At the WC level, the (100) surface of Y3PSb2 (space group I4/mmm) (8.4 Å film) (remark: doubtful: it includes the strain energy of another functional's geometry) shows a specific surface energy of 1.20 J m⁻².

According to hybrid DFT (HSE06), the (010) surface of InAlPAs (space group Cm) (4.1 Å film) has a specific surface energy of 0.57 J m⁻².

At the DFT (r2SCAN) level, Tl5BiSe4 (010) (space group C2/m) (6.4 Å slab) (remark: doubtful: it includes the strain energy of another functional's geometry) shows a specific surface energy of 0.35 J m⁻².

According to vdW-DF2, the (001) surface of NiAu2Zn2 (space group C2/m) (15.9 Å film) (remark: doubtful: it includes the strain energy of another functional's geometry) has a specific surface energy of 0.22 J m⁻².

At the HSE12 level, the (010) surface of Y2PdGe (space group Amm2) (7.7 Å film) (remark: doubtful: it includes the strain energy of another functional's geometry) shows a specific surface energy of 1.43 J m⁻².

At the BEEF-vdW level, YSc2N3 (100) (space group Pmmn) (6.5 Å slab) (remark: doubtful: it includes the strain energy of another functional's geometry) shows a specific surface energy of 2.24 J m⁻².

According to HSE12, Ti3Ir2NiIn2Al (010) (space group Amm2) (19.0 Å slab) (remark: doubtful: it includes the strain energy of another functional's geometry) has a specific surface energy of 2.12 J m⁻².

At the HISS level, the (010) surface of Nb2W2Mo (space group Fmm2) (4.5 Å film) (remark: doubtful: it includes the strain energy of another functional's geometry) shows a specific surface energy of 3.23 J m⁻².